{"formula": "wurtzite AlN", "sg": "P63mc", "case": "Sc on Al's site next to interstitial N, charge 0, spin 1/2, about Cs symmetry, nucleus: Al with 4 N at 1.87 to 1.90 Å, 4.49 Å from the atom with the most spin, mean of 2 alike", "xc": "DD-PBE0 on HSE06 geometries", "remark": "the isotropic part lacks core polarization", "isotropic ²⁷Al hyperfine coupling a [MHz]": 12.3, "axial ²⁷Al hyperfine coupling b (A∥ = a + 2b) [MHz]": 1.27}